First-principles data

We ran r2SCAN+rVV10 on Sn3S4 (space group C2/m) and found that its electron effective mass me* at 5° from c is 0.091 m_0, its electron effective mass along the b axis is 0.34 m_0 and its electron mass in a direction 5° away from the perpendicular to the b–c plane is 1.2 m_0.
When Pt2CuB (space group Cmcm, #63) is calculated with DFT (r2SCAN), the interband ε2 at 3 eV is 14 and the interband ε2 at 5 eV is 7.2.
When CsCeS2F (space group P21/m) is calculated with hybrid DFT (HSE06), the calculated E_gap is 2.4 eV.
We ran DFT (r2SCAN) on CaNi3AlB (space group P6/mmm, #191) and found that its C11 is 202 GPa, its C12 is 108 GPa, its C13 is 77.2 GPa, its C33 is 302 GPa and its C44 is 74.1 GPa.
When Cu2ZnSiSe3S (space group Cm) is calculated with r2SCAN shifted to the HSE06 gap, the calculated onset energy in excess of the band gap Eg is 0.07 eV, the energy at which direct absorption first reaches 10 per micrometre is 2.84 eV, the direct absorption coefficient at 589 nm is 2.0 per μm and the limiting efficiency of a 0.5-micrometre-thick solar cell based on the direct absorption spectrum is 23.8 %.
When Na2C6O4Br2·4H2O (space group P-1, #2) is calculated with r2SCAN+rVV10, the valence band DOS mass is 7.8 m_0, the hole effective density of states (Nv) at 300 K is 5.4e+20 per cm³ and the splitting of the top two valence bands is 0.02 eV.
When Fe2Nb2O7 (space group C2/m, #12) is calculated with r2SCAN+U, the b-axis hole mass mh,b is 5.6 m_0.
When K5Mo4O14F (space group C2/c, #15) is calculated with DFT (r2SCAN), the F 2p orbital occupancy per atom is 5.7 and the centroid of the occupied F 2p PDOS (E_VBM = 0) is -3.05 eV.
We ran DFT (r2SCAN) on BaCuHg2F8 (space group P-1, #2) and found that its energy separation to the next valence band of the same spin is 0.01 eV.
We ran r2SCAN shifted to the HSE06 gap on CaAl2O4 (space group P63) and found that its refractive index at 589 nm (E ⊥ c) is 1.65 and its nc(589 nm) is 1.64. As measured, CaAl2O4 (P21/c) has a refractive index of 1.643 (at 589 nm, single value).
We ran DFT (r2SCAN) on La2Pd4GaSi3 (space group P-4m2) and found that its small-sphere absorption in water over the 400–700 nm range is 27 μm²/μm³ and its small-sphere absorption in water over the 700–1350 nm range is 6.4 μm²/μm³.
We ran r2SCAN+rVV10 on BaSrZrS4 (space group I4mm, #107) and found that its theoretical density is 3.93 g cm⁻³.